r2SCAN meta-GGA run on ErNi2B2 in C2/c, (310) facet, NiB2 termination above Er finished: scalar surface stress ½ Tr f (positive if tensile) = 1.9 N/m
r2SCAN meta-GGA run on NiMnSe2 in P-3m1, (10-12) facet, Se termination above NiMn finished: scalar surface stress ½ Tr f (positive if tensile) = 1.8 N/m